Calculated properties

CClBr⁺ formation from gas-phase CFClBr (e⁻ + CFClBr → CClBr⁺ + F + 2e⁻)
functional: r²SCAN-D4//ωB97X-D3(BJ)
remark: not checked against measurements
minimum energy thermochemically required for the reaction at 0 K: 13.13 eV